Computed values

β-Si3N4 [P63/m], C on N's site next to Ge on Si's site, charge -1, C1 symmetry by r2SCAN -> mean distance from C to 2 Si neighbours (for the defect's C) 1.728 Å, net spin moment 0 μB
diamond cubic Si [No. 227], C_{i}-Ga_{Si} complex, q = 0, C2v by HSE06 at r2SCAN's lattice -> mean distance from C to 2 Si neighbours (for the defect's C, 64-site cell, one k-point) 1.815 Å
α-quartz SiO2 [No. 154], Ge_{Si}-C_{O} complex, q = -2, point group C1 by r2SCAN -> mean distance from C to 2 Si neighbours (for the defect's C) 1.769 Å, net spin moment 0 μB